Calculated properties

| Crystal | Symmetry | System | Method | Remark | Result |
|---|---|---|---|---|---|
| orthorhombic Au2Ag6Bi | Immm | - | MS-PBEl | doubtful | mean density of states in a window of roughly ±0.2 eV centred on E_F 0.254 states/eV per atom |
| tetragonal SO2 | P4_2/mnm | - | RPA@r2SCAN | - | formation energy from the elements 0.22 eV per atom |
| monoclinic Bi4Sc4Se8TeS3 | Pm | same cell size and shape as Bi4As4Se8TeS3 | HSE06+D3(BJ) | - | theoretical band gap E_g 1.29 eV |
| rhombohedral GaB4Sb3P2 | R3m | - | DFT-PBEsol | - | cell volume per atom 17.2 A^3/atom |